Simulation summary

According to r2SCAN meta-GGA, interstitial Sn (Snᵢ) in rhodium silicide (No. 62) (remark: not checked against measurements; it pushes an atom of Si off its site) has a solution energy (against bulk Sn) of 3.25 eV.